Calculated properties

When (Sc, F) co-substituted perovskite CaTiO3 (1 Sc on Ti sites and 1 F on O sites per 8 formula units) (lowest-energy config. found, stress = 0, SG P1, pseudocubic a ≤ b ≤ c, single domain, 0 K, const. strain) is calculated with DFT (LDA) (remark: the same calculation in r2SCAN+rVV10 missed its lab check; functionals disagree on how polar it is; the cell is polar, so this may be a frozen ferroelectric's response; r2SCAN+rVV10 overestimates undoped CaTiO3's permittivity), the b-axis large-signal dielectric constant κ for a ±1 MV/cm field swing is 131, the induced polarization ΔPb at 1 MV/cm (E ∥ b, polarity with the weaker response) is 11.02 μC cm⁻², the charged energy density for a b-axis field of 1 MV/cm with the dielectrically stiffer polarity is 4.55 J/cm³, the ΔPb from 0 to 1 MV/cm (E ∥ b, softer sense) is 12.00 μC cm⁻² and the stored energy density at 1 MV/cm along the b axis for the softer field polarity is 4.78 J/cm³. We ran DFT-r2SCAN on an O atom (bonded to 1 In and 3 Zn; 2.96 Å from the defect) at interstitial H (charge -1; as H on metal; nearest metals Zn at 1.7 Å, In at 1.8 Å, Zn at 2.9 Å, In at 3.2 Å and Ga at 3.3 Å) in low-density non-crystalline InGaZnO4 (mass density 4.75 g/cm³) (remark: not checked against measurements; a learned potential made the glass; usually not the lowest form at this charge; without the cell's charged background, about 0.2 eV higher per unit of positive charge; with the core hole its sign may differ) and found that its O 1s BE shift (initial state only) vs. mean O BE of the defect-free film is -0.15 eV and its defect-induced initial-state shift in the O 1s binding energy of the same atom is 0.15 eV. When the gas-phase ion-pair formation e⁻ + W(OMe) → W⁺ + OCH3⁻ + e⁻ is calculated with PBE0-D3(BJ)//ωB97X-D3(BJ) (remark: not checked against measurements; a ground state's spin is unsure), the 0 K thermochemical threshold energy is 9.98 eV. We ran ωB97X-D3(BJ) on gaseous AsCl2(NHtBu)⁺ (doublet, cation of: (tert-butylamino)dichloroarsine) (remark: the ion is at best metastable) and found that its maximum Hirshfeld spin population on a single Cl atom is 0.07 and its Hirshfeld spin population on the tert-butylamido ligand is 0.91. When the gas-phase dissociative electron attachment e⁻ + CF3C≡CF → CF3CC + F⁻ (parent molecule: tetrafluoropropyne) is calculated with ωB97M-V//ωB97X-D3(BJ) (remark: not checked against measurements), the 0 K thermochemical threshold energy is 2.49 eV. We ran r2SCAN ΔSCF on HSE06 geometries on a Ga atom (bonded to 3 O at 1.93 to 2.09 Å and 2 As at 2.58 to 2.64 Å; 0.1 Å into the GaAs from the interface) in a stack of Al2O3 on the Ga-terminated GaAs(001) surface (remark: atoms' shifts narrowly missed their lab check; one small model of the interface) and found that its Ga 2p CLS vs. mean BE inside GaAs is 0.49 eV. We ran r2SCAN+rVV10 on zinc blende GaN co-doped with 4.17% Zn and 2.08% Nb on the cation sites (fully relaxed, single Ga45Zn2NbN48 SQS) (remark: not checked against measurements) and found that its energy difference from the wurtzite phase, E − E_wurtzite is 23.2 meV per formula unit. When gaseous GaMe2(NEt2)⁻ (doublet, anion of: (diethylamido)dimethylgallium) is calculated with ωB97X-D3(BJ) (remark: the ion is at best metastable), the Hirshfeld charge on Ga is 0.09 e, the Hirshfeld charge on each CH3 ligand is -0.33 e, the Hirshfeld charge on the NEt2 ligand is -0.44 e, the Hirshfeld spin population on the Ga atom is 0.68, the Hirshfeld ρs per Me ligand is 0.1 and the Hirshfeld spin on the diethylamide ligand is 0.12.